Computed values

Compound & Theory & Remark & ε$_{∞}$ & Static dielectric constant \\
\hline
amorphous Y53Lu27Hf20 oxide & r2SCAN+rVV10 & a learned potential made the glass & 4.02 & 19.1 \\
melt-quenched amorphous Hf$_{0.6}$Al$_{0.16}$Zr$_{0.16}$Si$_{0.08}$O$_{1.92}$ & r2SCAN+rVV10 & a learned potential made the glass & 4.08 & 17.8 \\
amorphous Si72Ca17Y11 oxide & r2SCAN+rVV10 & a learned potential made the glass & 2.49 & 6.30 \\
amorphous Al69Zr16Ti10Hf5 oxide & r2SCAN+rVV10 & a learned potential made the glass & 3.53 & 13.2 \\
melt-quenched amorphous Hf$_{0.39}$Al$_{0.32}$Zr$_{0.29}$O$_{1.84}$ & r2SCAN+rVV10 & a learned potential made the glass & 4.06 & 17.7 \\
melt-quenched amorphous Sn$_{0.71}$Mg$_{0.29}$O$_{1.71}$ & r2SCAN+rVV10 & a learned potential made the glass & 3.96 & 13.4 \\
melt-quenched amorphous aluminum yttrium oxynitride (Y/(Al+Y) = 0.46, N/(N+O) = 0.12) & r2SCAN+rVV10 & a learned potential made the glass & 3.55 & 14.0 \\
melt-quenched amorphous Hf$_{0.89}$Ta$_{0.11}$O$_{2.06}$ & r2SCAN+rVV10 & a learned potential made the glass & 4.45 & 20.1 \\
melt-quenched amorphous Ge$_{0.19}$Si$_{0.3}$Te$_{0.14}$S$_{0.37}$ & r2SCAN+rVV10 & a learned potential made the glass & 7.46 & 10.5 \\
melt-quenched amorphous Sn$_{0.34}$Al$_{0.32}$In$_{0.2}$Ga$_{0.14}$O$_{1.67}$ & r2SCAN+rVV10 & a learned potential made the glass & 3.78 & 12.7 \\
melt-quenched amorphous Ge$_{0.35}$Te$_{0.44}$Se$_{0.21}$ & r2SCAN+rVV10 & a learned potential made the glass & 12.8 & 25.6 \\
amorphous Y83Si17 oxynitride with 43% N & r2SCAN+rVV10 & a learned potential made the glass & 4.78 & 19.2 \\
melt-quenched amorphous hafnium zirconium oxynitride (Zr/(Hf+Zr) = 0.09, N/(N+O) = 0.46) & r2SCAN+rVV10 & a learned potential made the glass & 5.97 & 25.8 \\
melt-quenched amorphous Hf$_{0.75}$Ti$_{0.16}$Sr$_{0.09}$O$_{1.91}$ & r2SCAN+rVV10 & a learned potential made the glass & 4.36 & 19.2 \\
melt-quenched amorphous Ga$_{0.26}$Ge$_{0.2}$Se$_{0.54}$ & r2SCAN+rVV10 & a learned potential made the glass & 8.75 & 16.6 \\
melt-quenched amorphous In$_{0.92}$W$_{0.08}$O$_{x}$ & r2SCAN+rVV10 & a learned potential made the glass & 4.54 & 17.4 \\
amorphous Zn75Si25 oxide & r2SCAN+rVV10 & a learned potential made the glass & 3.34 & 10.4 \\
melt-quenched amorphous Ti$_{0.85}$Pb$_{0.08}$Nb$_{0.07}$O$_{1.96}$ & r2SCAN+rVV10 & a learned potential made the glass & 5.57 & 39.1 \\
amorphous Ta31Ti27Zr27Y15 oxide & r2SCAN+rVV10 & a learned potential made the glass & 4.68 & 22.3 \\
melt-quenched amorphous Al$_{0.63}$Sr$_{0.21}$K$_{0.16}$O$_{1.235}$ & r2SCAN+rVV10 & a learned potential made the glass & 2.66 & 8.90 \\
melt-quenched amorphous Ge$_{0.25}$As$_{0.17}$Te$_{0.14}$Se$_{0.44}$ & r2SCAN+rVV10 & a learned potential made the glass & 8.77 & 13.7 \\
melt-quenched amorphous Ti$_{0.85}$Bi$_{0.08}$Si$_{0.07}$O$_{1.96}$ & r2SCAN+rVV10 & a learned potential made the glass & 5.28 & 29.0 \\
melt-quenched amorphous Hf$_{0.69}$Si$_{0.31}$O$_{2}$ & r2SCAN+rVV10 & a learned potential made the glass & 3.67 & 13.6 \\
melt-quenched amorphous B$_{0.44}$Si$_{0.34}$Na$_{0.22}$O$_{1.45}$ & r2SCAN+rVV10 & a learned potential made the glass & 2.12 & 4.80 \\
melt-quenched amorphous Zn$_{0.53}$Sn$_{0.3}$Si$_{0.17}$O$_{1.47}$ & r2SCAN+rVV10 & a learned potential made the glass & 3.75 & 12.4 \\
melt-quenched amorphous boron silicon aluminum oxynitride (Si/(B+Si+Al) = 0.19, Al/(B+Si+Al) = 0.17, N/(N+O) = 0.5) & r2SCAN+rVV10 & a learned potential made the glass & 2.99 & 5.61 \\
amorphous Sn68In32 oxide & r2SCAN+rVV10 & a learned potential made the glass & 4.38 & 16.1 \\
melt-quenched amorphous silicon lanthanum oxynitride (La/(Si+La) = 0.17, N/(N+O) = 0.47) & r2SCAN+rVV10 & a learned potential made the glass & 3.45 & 9.99 \\
amorphous Ta95Ge5 oxide & r2SCAN+rVV10 & a learned potential made the glass & 4.15 & 18.2 \\
melt-quenched amorphous silicon aluminum oxynitride (Al/(Si+Al) = 0.05, N/(N+O) = 0.24) & r2SCAN+rVV10 & a learned potential made the glass & 2.59 & 4.96 \\
melt-quenched amorphous In$_{0.72}$Hf$_{0.28}$O$_{1.64}$ & r2SCAN+rVV10 & a learned potential made the glass & 4.40 & 18.6 \\
amorphous Hf69Nb25Bi6 oxide & r2SCAN+rVV10 & a learned potential made the glass & 4.48 & 21.4 \\